Simulation summary

| Compound | Space group | System | Functional | Remark | ΔE_sub [eV] |
|---|---|---|---|---|---|
| NaBa3RuO6 | R-3c | Cs substituting for Ba, 1 in 12 | DFT (PBEsol) | not the ground state | 3.6 |
| Sr2NiPoO6 | C2/m | S(O) (5-fold site), 1 in 18 | HSE06 hybrid DFT | - | 2.5 |
| Mg2Pt3Ga2 | R-3m | Al(Ga), 1 in 14 | HSE06 hybrid DFT | - | -0.7 |
| TaSiC2 | Cm | P(C) (site 5 of 8), 1 in 24 | HSE06 hybrid DFT | - | 1.0 |
| Y3ScIn4N8 | Cm | Pb(In) (site 3 of 4), 1 in 8 | DFT (PBEsol) | - | 1.8 |
| Ga5As4Sb | I-4 | Zn substituting for Ga (next to 4 As), 1 in 20 | PET-MAD-S 1.6 (machine-learned potential) | - | 0.3 |
| CuSO3 | C2/m | N substituting for O (2-fold site), 1 in 18 | r2SCAN+D4 | doubtful: it includes the strain energy of another functional's geometry | 3.9 |
| MgZn3W4O16 | P2 | Se(O) (site 8 of 8), 1 in 32 | HSE06 hybrid DFT | - | 4.5 |